Simulation summary

## clean Mo(110) surface, C atom (bonded to 3 H and C; C-C 1.52 Å) of intact adsorbed ZnEt2, coverage 0.89 per nm²
PBEsol ΔSCF on r2SCAN+rVV10 geometries results
remark: its lab check passed, but had no case like this; at best metastable, as a reacted form is lower
C 1s XPS peak position on a Fermi-referenced binding-energy scale calibrated with one measured line: 284.47 eV